We ran ωB97M-V/SMD//B3LYP-D4 on the first intermediate in the aqueous cleavage of the W-O bond of WO2(OH)-OWO2OH (a cluster model of WO3) by oxalic acid (3 further explicit waters, etchant at 1 mol/L, a path on which the metal first binds the new group; at this point: with the bond whole and a new group other than water on the metal) and found that its WBI of the W–O bond to the leaving group is 0.69, its net atomic charge of the tungsten centre from intrinsic atomic orbitals is 2.12 e and its charge of the departing O atom in the intrinsic atomic orbital basis is -0.81 e.